Computed values

rev-vdW-DF2 gives O3 adsorbed on Rh(111) precovered with 3.0 CH2CHCH2 per nm² (1.01 nm² cell) (remark: includes a transfer of charge that depends on the cell, and is probably overstated; an adsorbed state may be short-lived; only a state on top of the layer, and a chemisorbed one may have been missed; it may split as it lands) a longest O–O bond in the adsorbed species of 1.34 Å.